Calculations on O in an interstitial site of the Σ3 (111)[1$\bar{1}$0] symmetric tilt boundary of CsCl-type RuAl (solute coverage 6.49 atoms/nm²) with PBEsol + Landauer transport (remark: the same calculation in r2SCAN missed its lab check on pure metals' clean boundaries; the functionals differ widely on the added resistance; may not be converged) yield a specific resistance added to the clean boundary's of 0.19 fΩ m², a specific resistance of 1.69 fΩ m², a mean electron reflection probability of 70.0 % and a Landauer conductance per area of 0.4149 ×10¹⁵ S/m².

Calculations on the tantalum-containing Σ = 3 (110) twist boundary in body-centred cubic Mo (occupying Mo lattice sites, 1.19 solutes per nm²) with LAK + Landauer transport (remark: the same calculation in r2SCAN missed its lab check on pure metals' clean boundaries; the solute hardly binds there; the solute's site lies off the boundary plane; may not be converged) yield a specific resistance added to the clean boundary's of 0.028 fΩ m², a specific resistance of 0.820 fΩ m², a mean electron reflection probability of 47.7 % and a Landauer conductance per area of 0.5818 ×10¹⁵ S/m².

With PBEsol + Landauer transport, we obtain for O segregated to the Σ75 (3 $\bar{4}$ 0)/(2 $\bar{1}$1 10) asymmetric grain boundary (52.2°) in fcc Ir (lowest-lying configuration found, 3.61 solute atoms nm⁻²) (remark: the same calculation in r2SCAN missed its lab check on pure metals' clean boundaries; the solute changed the boundary's structure) a specific resistance added to the clean boundary's of 0.083 fΩ m², a specific resistance of 0.655 fΩ m², a mean electron reflection probability (incident from the (3 -4 0) grain) of 57.6 %, a mean electron reflection probability (incident from the (2 -11 10) grain) of 56.9 % and a Landauer conductance per area of 0.8738 ×10¹⁵ S/m².

With LAK + Landauer transport, we obtain for H at the Σ11 (113)[1-10] symmetric tilt grain boundary in fcc Cu (interstitial, 4.72 solute atoms per nm²) (remark: the same calculation in r2SCAN missed its lab check on pure metals' clean boundaries) a specific resistance added to the clean boundary's of 0.107 fΩ m², a specific resistance of 0.174 fΩ m², a mean electron reflection probability of 16.5 % and a Landauer conductance per area of 0.9455 ×10¹⁵ S/m².

Calculations on interstitial B at the Σ3 (112)[1-10] symmetric tilt grain boundary in fluorite CoSi2 (solute coverage 0.96 atoms/nm²) with LAK + Landauer transport (remark: the same calculation in r2SCAN missed its lab check on pure metals' clean boundaries; may not be converged) yield a specific resistance added to the clean boundary's of 0.13 fΩ m², a specific resistance of 1.93 fΩ m², a mean electron reflection probability of 60.9 % and a Landauer conductance per area of 0.3152 ×10¹⁵ S/m².

With LAK + Landauer transport, we obtain for interstitial H at the Σ3 (112)[1-10] symmetric tilt grain boundary in L12 Al3Sc (1.22 solute atoms per nm²) (remark: the same calculation in r2SCAN missed its lab check on pure metals' clean boundaries; may not be converged) a specific resistance added to the clean boundary's of 0.020 fΩ m², a specific resistance of 1.79 fΩ m², a mean electron reflection probability of 50.2 % and a Landauer conductance per area of 0.2796 ×10¹⁵ S/m².

With PBEsol + Landauer transport, we obtain for Mn substituting for Ni at the Σ3 (111)[1-10] symmetric tilt grain boundary in CsCl-type NiAl (3.52 solute atoms per nm²) (remark: the same calculation in r2SCAN missed its lab check on pure metals' clean boundaries; what a magnetic solute adds depends strongly on the functional; may not be converged) a specific resistance added to the clean boundary's of 0.44 fΩ m², a specific resistance of 1.12 fΩ m², a mean electron reflection probability of 54.8 % and a Landauer conductance per area of 0.4899 ×10¹⁵ S/m².

With r2SCAN + Landauer transport, we obtain for tin substituted for silicon at the (110) twin boundary in MnP-structured NiSi (solute coverage 2.94 atoms/nm²) (remark: this method missed its lab check on pure metals' clean boundaries; may not be converged) a specific resistance added to the clean boundary's of 0.26 fΩ m², a specific resistance of 1.44 fΩ m², a mean electron reflection probability of 46.5 % and a Landauer conductance per area of 0.3238 ×10¹⁵ S/m².